{"compound": "NiSbS", "space_group": "P213", "method": "r²SCAN", "magnetization M [μB per atom]": 0.00}
{"compound": "In2V2O7", "space_group": "C2/m, No. 12", "method": "r²SCAN", "largest atomic magnetic moment [Bohr magnetons]": 0.76, "net magnetization [T]": 0.00, "lowest energy among non-FM spin configurations, referenced to FM [meV per magnetic atom]": -1}
{"compound": "PrThCo4", "space_group": "Pmmm", "method": "r²SCAN", "remark": "4f moments left out", "largest atomic magnetic moment [Bohr magnetons]": 1.73, "net magnetization [T]": 0.00, "abs((N_↑ − N_↓)/(N_↑ + N_↓)) at EF [%]": 0.00, "lowest energy among non-FM spin configurations, referenced to FM [meV per magnetic atom]": -34}
{"compound": "Sr2LaTa3O11", "space_group": "Immm, No. 71", "method": "HSE", "magnetization M [μB per atom]": 0.00}